Computed values

When a C atom (bonded to 3 H and N; C-N 1.42 Å) of intact adsorbed Ta(NMe2)5 on hydroxylated m-ZrO$_2$($\bar{1}$11) at a bridging OH coverage of 4.5 nm⁻² (coverage 0.75 per nm²) is calculated with r2SCAN on r2SCAN+rVV10 geometries (remark: at best metastable, as a reacted form is lower; a bond of the surface opens), the Bader effective charge of carbon in the ground state is 0.38 e, the atoms-in-molecules (AIM) charge on C with the core vacancy present and its charge counted is -0.73 e and the ΔN$_{Bader}$ of the adsorbate (core-hole state minus ground state, overestimates charge transfer) is 0.10. We ran r2SCAN on r2SCAN+rVV10 geometries on a C atom (in C5H5Mg; bonded to H, 2 C and Mg; one of 5 alike) of the adsorbed product of the step MgCp2 → Mg(C5H5)* + C5H5* on pristine p(2×2)-reconstructed Ge(100) with buckled dimers (coverage 0.78 per nm²) (remark: the product may have lower forms) and found that its Bader effective charge of carbon in the ground state is -0.24 e, its atoms-in-molecules (AIM) charge on C with the core vacancy present and its charge counted is -1.30 e, its ΔN$_{Bader}$ of the adsorbate (core-hole state minus ground state, overestimates charge transfer) is 0.19 and its max–min spread in initial-state C 1s chemical shifts among like atoms is 0.07 eV. We ran r2SCAN on r2SCAN+rVV10 geometries on a C atom (bonded to 2 H, N and C; C-N 1.49 Å, C-C 1.52 Å; one of 2 alike) of intact adsorbed Zr(NEtMe)4 on pristine p(2×2)-reconstructed Si(100) with buckled dimers (coverage 0.42 per nm²) (remark: partly dissociated, with a bond stretched by over 18%) and found that its Bader effective charge of carbon in the ground state is 0.35 e, its atoms-in-molecules (AIM) charge on C with the core vacancy present and its charge counted is -0.76 e, its ΔN$_{Bader}$ of the adsorbate (core-hole state minus ground state, overestimates charge transfer) is 0.20 and its max–min spread in initial-state C 1s chemical shifts among like atoms is 0.07 eV. When a C atom (bonded to 3 H and N; the higher in binding energy of 2 such) of intact adsorbed SiMe3(NMe2) on adsorbate-free 4H-SiC(11$\bar{2}$0) surface (coverage 0.93 per nm²) is calculated with r2SCAN on r2SCAN+rVV10 geometries (remark: at best metastable, as a reacted form is lower), the Bader effective charge of carbon in the ground state is 0.27 e, the atoms-in-molecules (AIM) charge on C with the core vacancy present and its charge counted is -0.83 e and the ΔN$_{Bader}$ of the adsorbate (core-hole state minus ground state, overestimates charge transfer) is 0.17. We ran r2SCAN on r2SCAN+rVV10 geometries on a C atom (bonded to 3 H and C; one of 2 alike) of intact adsorbed AlMe2(OiPr) on pristine MgO (100) facet (coverage 0.71 per nm²) and found that its Bader effective charge of carbon in the ground state is 0.03 e, its atoms-in-molecules (AIM) charge on C with the core vacancy present and its charge counted is -1.10 e and its ΔN$_{Bader}$ of the adsorbate (core-hole state minus ground state, overestimates charge transfer) is 0.09. We ran r2SCAN on r2SCAN+rVV10 geometries on a C atom (bonded to H and 2 C, and to Mo of the surface; C-C 1.44 to 1.45 Å, C-surface Mo 2.61 Å) of intact adsorbed NiCp2 on pristine molybdenum (110) substrate (coverage 0.89 per nm²) (remark: partly dissociated, with a bond stretched by over 18%; at best metastable, as a reacted form is lower) and found that its Bader effective charge of carbon in the ground state is -0.21 e, its atoms-in-molecules (AIM) charge on C with the core vacancy present and its charge counted is -1.24 e and its ΔN$_{Bader}$ of the adsorbate (core-hole state minus ground state, overestimates charge transfer) is 0.84. We ran r2SCAN on r2SCAN+rVV10 geometries on a C atom (bonded to H, 2 C and Mg) of adsorbed MgCp2 (with a ligand detached from its metal) on clean β-Si$_3$N$_4$(0001) surface (coverage 0.67 per nm²) (remark: the surface is metastable, as it has a lower form; partly dissociated, with a bond stretched by over 18%; at best metastable, as a reacted form is lower; less sure, as electrons probably drifted into a level that the hole pulls down) and found that its atoms-in-molecules (AIM) charge on C with the core vacancy present and its charge counted is -1.30 e and its ΔN$_{Bader}$ of the adsorbate (core-hole state minus ground state, overestimates charge transfer) is 0.20. When a C atom (in C2H3O2; bonded to 2 O and C) of reacted acetic acid (split into C2H3O2 (on Al) and H (on O)) on bare (1$\bar{1}$02) surface of α-Al$_2$O$_3$ (coverage 0.82 per nm²) is calculated with r2SCAN on r2SCAN+rVV10 geometries (remark: other products may be lower), the Bader effective charge of carbon in the ground state is 1.67 e. When a C atom (bonded to N and 2 C; one of 2 alike) of intact adsorbed benzotriazole on distorted, bare (100) slab of cubic TaN (coverage 0.65 per nm²) is calculated with r2SCAN on r2SCAN+rVV10 geometries (remark: the thin slab distorts; the surface is metastable, as it has a lower form), the Bader effective charge of carbon in the ground state is 0.40 e, the atoms-in-molecules (AIM) charge on C with the core vacancy present and its charge counted is -0.87 e, the ΔN$_{Bader}$ of the adsorbate (core-hole state minus ground state, overestimates charge transfer) is 0.70 and the max–min spread in initial-state C 1s chemical shifts among like atoms is 0.05 eV. When a C atom (bonded to 2 F and C, and to Ga of the surface) of intact adsorbed hexafluorobutadiene on pristine GaAs (110) facet (coverage 0.74 per nm²) is calculated with r2SCAN on r2SCAN+rVV10 geometries, the Bader effective charge of carbon in the ground state is 0.89 e, the atoms-in-molecules (AIM) charge on C with the core vacancy present and its charge counted is 0.18 e and the ΔN$_{Bader}$ of the adsorbate (core-hole state minus ground state, overestimates charge transfer) is 0.43. When a surface C atom (bonded to 3 H, and to C of the adsorbate; 1.2 Å above the adsorbate-free surface's top heavy atom) beside reacted benzaldehyde (turned into C8H9O (with CH3 from the slab, on Si)) on a-SiO$_2$ carrying 2.1 trimethylsilyloxy groups and 2.1 OH per square nanometre (coverage 0.69 per nm²) is calculated with r2SCAN on r2SCAN+rVV10 geometries (remark: one small patch, and a learned potential made the glass; the surface is metastable, as it has a lower form; other products may be lower), the Bader effective charge of carbon in the ground state is 0.01 e and the atoms-in-molecules (AIM) charge on C with the core vacancy present and its charge counted is -1.12 e. We ran r2SCAN on r2SCAN+rVV10 geometries on a C atom (bonded to H, N and C; one of 2 alike) of intact adsorbed pyridine on HfO$_2$(001) (monoclinic, aminated, 3.8 bridging NH$_2$ + 3.8 bridging OH per nm²) (coverage 0.95 per nm²) (remark: the surface is metastable, as it has a lower form; less sure, as electrons probably drifted into a level that the hole pulls down) and found that its atoms-in-molecules (AIM) charge on C with the core vacancy present and its charge counted is -0.71 e and its ΔN$_{Bader}$ of the adsorbate (core-hole state minus ground state, overestimates charge transfer) is 0.18. When a C atom (bonded to 3 H and N; C-N 1.46 Å) of intact adsorbed SiH2(NMe2)2 on (2×2)-O_hcp/Ru(0001) at θ_O = 0.25 (coverage 0.99 per nm²) is calculated with r2SCAN on r2SCAN+rVV10 geometries (remark: at best metastable, as a reacted form is lower; a bond of the surface opens), the Bader effective charge of carbon in the ground state is 0.33 e, the atoms-in-molecules (AIM) charge on C with the core vacancy present and its charge counted is -0.78 e and the ΔN$_{Bader}$ of the adsorbate (core-hole state minus ground state, overestimates charge transfer) is 0.48. When a C atom (bonded to 3 H and C) of intact adsorbed butanal on (001)-oriented anatase TiO$_2$ after surface hydroxylation (4.7 × 10¹⁴ terminal OH groups/cm²) (coverage 0.78 per nm²) is calculated with r2SCAN on r2SCAN+rVV10 geometries (remark: the real surface's full reconstruction is left out; at best metastable, as a reacted form is lower; a bond of the surface opens), the Bader effective charge of carbon in the ground state is 0.03 e, the atoms-in-molecules (AIM) charge on C with the core vacancy present and its charge counted is -1.11 e and the ΔN$_{Bader}$ of the adsorbate (core-hole state minus ground state, overestimates charge transfer) is 0.11. When a C atom (in C5H5Mg; bonded to H, 2 C and Mg; one of 5 alike) of the adsorbed product of the step O-H* + MgCp2 → O-Mg(C5H5)* + CpH on hydroxylated wurtzite ZnO(10-10), with 3.0 terminal OH, 3.0 bridging OH and 3.0 H2O per nm² (coverage 0.75 per nm²) is calculated with r2SCAN on r2SCAN+rVV10 geometries (remark: the product may have lower forms), the Bader effective charge of carbon in the ground state is -0.24 e, the atoms-in-molecules (AIM) charge on C with the core vacancy present and its charge counted is -1.30 e, the ΔN$_{Bader}$ of the adsorbate (core-hole state minus ground state, overestimates charge transfer) is 0.11 and the max–min spread in initial-state C 1s chemical shifts among like atoms is 0.10 eV. We ran DFT (r2SCAN) on C trapped at a vacancy of N in TiN [Fm-3m] (C next to 6 Ti) and found that its Bader charge on C is -1.94 e and its volume of the C atom's Bader basin is 11.8 Å³. When an additional C atom in a-Ta$_{50}$Si$_{20}$N$_{30}$ (in one cell, at the most stable site, with nearby atoms Ta 2.11, Ta 2.11, Ta 2.19, Ta 2.25, Ta 2.43, Ta 2.44 Å away) is calculated with DFT (r2SCAN) (remark: a learned potential made the glass), the Bader charge on C is -1.81 e, the approx. partial volume V_C is 3.0 Å³ and the maximum host-atom displacement d$_{max}$ (found for silicon) is 0.61 Å. When a C atom (bonded to 2 H, C and In) of intact adsorbed (3-dimethylaminopropyl)dimethylindium on amorphous InGaZnO$_4$ surface at a coverage of 6.9 OH per nm² (coverage 0.86 per nm²) is calculated with r2SCAN on r2SCAN+rVV10 geometries (remark: one small patch, and a learned potential made the glass; the surface is metastable, as it has a lower form; partly dissociated, with a bond stretched by over 18%; a bond of the surface opens), the Bader effective charge of carbon in the ground state is -0.33 e, the atoms-in-molecules (AIM) charge on C with the core vacancy present and its charge counted is -1.11 e and the ΔN$_{Bader}$ of the adsorbate (core-hole state minus ground state, overestimates charge transfer) is 0.11. When a C atom (in C2H4; bonded to 2 H and C, and to Ge of the surface) of reacted C2H4 (inserted into a surface Ge-Si bond) on Si0.5Ge0.5(100)-(2×1), with one Cl on each dimer atom (coverage 0.82 per nm²) is calculated with r2SCAN on r2SCAN+rVV10 geometries (remark: one random arrangement of the alloy; other products may be lower), the Bader effective charge of carbon in the ground state is -0.31 e, the atoms-in-molecules (AIM) charge on C with the core vacancy present and its charge counted is -1.19 e and the ΔN$_{Bader}$ of the adsorbate (core-hole state minus ground state, overestimates charge transfer) is 0.59. We ran r2SCAN on r2SCAN+rVV10 geometries on a C atom (bonded to 3 H and C; one of 2 alike) of intact adsorbed acetylacetone (enol) on bare Cu2O(111) (coverage 0.81 per nm²) (remark: another termination may be more stable; the surface is metastable, as it has a lower form; includes a rearrangement of the slab) and found that its Bader effective charge of carbon in the ground state is -0.03 e, its atoms-in-molecules (AIM) charge on C with the core vacancy present and its charge counted is -1.14 e, its ΔN$_{Bader}$ of the adsorbate (core-hole state minus ground state, overestimates charge transfer) is 0.17 and its max–min spread in initial-state C 1s chemical shifts among like atoms is 0.26 eV. We ran r2SCAN on r2SCAN+rVV10 geometries on a C atom (bonded to 3 H and As; one of 3 alike) of intact adsorbed AsMe3 on bare Cu(111) (coverage 1.14 per nm²) (remark: the hole is probably overscreened in this small cell) and found that its atoms-in-molecules (AIM) charge on C with the core vacancy present and its charge counted is -1.22 e and its ΔN$_{Bader}$ of the adsorbate (core-hole state minus ground state, overestimates charge transfer) is 0.49. We ran r2SCAN on r2SCAN+rVV10 geometries on a C atom (in C8H10O2Ru; bonded to 3 C and Ru; one of 2 alike) of the adsorbed product of the step Ru(dmbd)(CO)3 → Ru(dmbd)(CO)2* + CO* (dmbd = 2,3-dimethylbutadiene) on Pt(111), with a quarter layer of O in fcc hollows (2×2) (coverage 0.94 per nm²) (remark: the program warned about the relaxation's electronic state; the product may have lower forms) and found that its Bader effective charge of carbon in the ground state is -0.12 e, its atoms-in-molecules (AIM) charge on C with the core vacancy present and its charge counted is -1.19 e, its ΔN$_{Bader}$ of the adsorbate (core-hole state minus ground state, overestimates charge transfer) is 0.82 and its max–min spread in initial-state C 1s chemical shifts among like atoms is 0.11 eV.